First-principles data

Crystal & Space group & Method & Remark & Magnetic moment [Bohr magnetons per atom] \\
\hline
Er$_2$LuC$_2$ & Fddd, #70 & r2SCAN & 4f moments left out; the magnetic order is undecided & 0.20 \\
Sr$_2$Ge$_2$Si & P-1, #2 & r2SCAN & - & 0.00 \\
HfFeSi$_2$ & Immm, #71 & r2SCAN & the magnetic order is undecided & 0.00 \\
RuSiO6 & P-3 & r²SCAN+rVV10 & - & 0.00 \\
Ba3YN3 & P21/c & r2SCAN & - & 0.00 \\
BaMgVF$_6$ & C2/c, #15 & r²SCAN+U & - & 0.00 \\
GeV$_2$N$_4$ & Fd-3m, #227 & PBEsol & the magnetic order is undecided & 0.09 \\
MgSc3GeN5 & Cmc21 & r2SCAN & - & 0.00 \\
Nb$_2$Fe$_3$Si & P6$_3$/mmc, #194 & r2SCAN & - & 0.00 \\
Sn(NO3)2 & P213 & r²SCAN+rVV10 & - & 0.00 \\
ScTi2Mn & P4/nmm & r2SCAN & - & 0.03 \\
HgGaF$_5$ & C2/c, #15 & r²SCAN+rVV10 & - & 0.00 \\
Ca$_2$Ni$_2$O$_5$ & Pbam, #55 & r2SCAN & - & 0.00 \\
GdAlO$_2$ & P2$_1$/c, #14 & r2SCAN & the magnetic order is undecided & 0.00 \\
In3C2F & Pm & r2SCAN & - & 0.00 \\
Y2BeSi3 & P6/mmm & r2SCAN & - & 0.00 \\
CoZnB & P6/mmm, #191 & r2SCAN & - & 0.00 \\
Cr5S8 & C2/m & r2SCAN & the magnetic order is undecided & 0.62 \\
Li$_2$HgSnSe$_4$ & Pmn2$_1$, #31 & r²SCAN+rVV10 & - & 0.00 \\
SmMnGaAlGe & P4/nmm, #129 & r2SCAN & 4f moments left out & 0.00 \\
LaV$_3$O$_6$ & C2/m, #12 & HSE06 & - & 0.00 \\
KSbTeSe & Pbcm, #57 & vdW-DF-cx & - & 0.00 \\
Mg$_3$RuO$_5$ & Imma, #74 & r2SCAN & - & 0.00 \\
Cs$_3$MgInSn$_3$ & P2$_1$/m, #11 & r2SCAN & - & 0.00 \\